## YGaAl₂O₆ (No. 146)
DFT (LDA) results
remark: doubtful: it includes the strain energy of another functional's geometry
mixing energy relative to GaAlO₃ and YAlO₃ in the R32 structure: -21.45 meV atom⁻¹